DFT results

We ran PBE0-D3(BJ)//ωB97X-D3(BJ) on dissociative ionization of gaseous WCl2(NH2) by electron impact to give WCl2 + NH2⁺ + 2 e⁻ (remark: not checked against measurements; a ground state's spin is unsure) and found that its thermochemical threshold at 0 K is 15.33 eV.

When the gas-phase dissociative ionization e⁻ + Cu(O2CH) → Cu⁺ + O2CH + 2 e⁻ is calculated with B2GP-PLYP-D3(BJ)//ωB97X-D3(BJ) (remark: not checked against measurements), the thermochemical threshold at 0 K is 11.53 eV.

We ran CCSD(T)//ωB97X-D3(BJ) on the gas-phase dissociative ionization e⁻ + BCl2(OMe) → BCl(OMe) + Cl⁺ + 2 e⁻ (remark: not checked against measurements) and found that its thermochemical threshold at 0 K is 18.03 eV.

We ran CCSD(T)//ωB97X-D3(BJ) on the gas-phase dissociative electron attachment e⁻ + Mg(iPr)Cl → MgCl + iPr⁻ (remark: not checked against measurements) and found that its thermochemical threshold at 0 K is 2.47 eV.